Simulation summary

Task: estimate the r2SCAN result for Y2Mo4O15 (P21/c).
Answer: largest phonon frequency in the Brillouin zone 999 cm-1, highest zone-center longitudinal optical phonon frequency 999 cm-1, average phonon frequency 383 cm-1, Debye temperature from the first moment of the phonon density of states 735 K, maximum phonon gap 329 cm-1 and energy of zero-point lattice vibrations 71.3 meV per atom